- ordered InTe0.5S2.5 (space group P1, #1): r2SCAN+rVV10 mean atomic volume 25.5 A^3/atom
- CuAlO3 (space group Fddd): r2SCAN+U mean atomic volume 9.6 A^3/atom
- Nb2Cr4C3 (space group Pmma, #51): DFT-r2SCAN mean atomic volume 11.8 A^3/atom
- Sc2SbS5 (space group Imm2): r2SCAN+rVV10 mean atomic volume 22.6 A^3/atom
- Sr3LaWN5 (space group P2_1/c, #14): DFT-r2SCAN mean atomic volume 18.4 A^3/atom
- ZnAlAsTe (space group R3m, #160): DFT-r2SCAN mean atomic volume 25.5 A^3/atom
- BaHfWO6 (space group P-1, #2): DFT-r2SCAN mean atomic volume 14.6 A^3/atom
- ZnIn2SnO6 (space group R3, #146): r2SCAN+rVV10 mean atomic volume 11.9 A^3/atom
- BiRuO4 (space group P2_1, #4): DFT-r2SCAN mean atomic volume 12.7 A^3/atom
- In2SiS5 (space group C2, #5), spin-unpolarized: r2SCAN+rVV10 mean atomic volume 23.4 A^3/atom
- HfZr3C2 (space group P63/mmc): DFT-r2SCAN mean atomic volume 16.7 A^3/atom
- Zn4MnO5 (space group R3m, #160): r2SCAN+U mean atomic volume 12.1 A^3/atom
- InTi2RuO5 (space group P-1, #2): r2SCAN+U mean atomic volume 12.1 A^3/atom
- Y9Sb7O24 (space group Cmm2, #35): DFT-r2SCAN mean atomic volume 15.4 A^3/atom
- YZrSbO6 (space group P2_1/c, #14), spin-unpolarized: DFT-r2SCAN mean atomic volume 12.5 A^3/atom
- lithium iron nitride (Li3FeN2) (space group Ia-3, #206): DFT-HSE06 mean atomic volume 9.1 A^3/atom